{"compound": "Sr2Zn2TiN4", "space_group": "Aea2", "method": "r²SCAN", "net magnetization [μ_B/atom]": 0.00}
{"compound": "Nb3N", "space_group": "Cmcm", "method": "r²SCAN", "net magnetization [μ_B/atom]": 0.00}